DFT results

Calculations on hexagonal WTc3(10-10) surface [P63/mmc] with r2SCAN meta-GGA yield an electron work function of 4.52 eV.

Calculations on tetragonal La3Al2O7(102) surface [I4/mmm] with r²SCAN+rVV10 yield an electron work function of 2.60 eV.

With r2SCAN meta-GGA, we obtain for tetragonal FeGa2Al(100) surface [P-421m] (without spin polarization) an electron work function of 4.74 eV.

Calculations on the (102) surface of CaAu2Si2 [I4/mmm] with DFT (PBEsol) yield an electron work function of 4.01 eV.

Measurements on HfSi2 (Cmcm) find a work function of 4.51 eV (298 K). With r2SCAN meta-GGA, we obtain for C49 HfSi2(021) surface [Cmcm] an electron work function of 4.82 eV.

Calculations on orthorhombic AuGa(110) surface [Pnma] with r²SCAN+rVV10 yield an electron work function of 4.53 eV.

With r2SCAN meta-GGA, we obtain for tetragonal Cs2Zn2As2Cl(116) surface [I4/mmm] an electron work function of 3.24 eV.

Calculations on orthorhombic TaPt2(010) surface [Immm] with r2SCAN meta-GGA yield an electron work function of 5.24 eV.

With r2SCAN meta-GGA, we obtain for monoclinic Sc3CS2(10-1) surface [C2/m] an electron work function of 2.88 eV.

With r²SCAN+rVV10, we obtain for the (101) surface of La3RuN5 [P4/ncc] an electron work function of 3.02 eV.

With r2SCAN meta-GGA, we obtain for the (110) surface of cubic perovskite BaRuO3 [Pm-3m] an electron work function of 4.81 eV.

With r2SCAN meta-GGA, we obtain for tetragonal Mg2Ti3Rh2AuIn3(001) surface [I-4m2] an electron work function of 3.61 eV.

With r2SCAN meta-GGA, we obtain for the (22-43) surface of Li2Hg [P6222] an electron work function of 3.31 eV.

Calculations on the (212) surface of Hf2Ni2Sn [P42/mnm] (no spin) with r2SCAN meta-GGA yield an electron work function of 4.14 eV.

With DFT (PBEsol), we obtain for orthorhombic BaAg4Cd(131) surface [Cmmm] an electron work function of 3.36 eV.

Calculations on the (20-23) surface of InTe [P63/mmc] with r²SCAN+rVV10 yield an electron work function of 4.43 eV.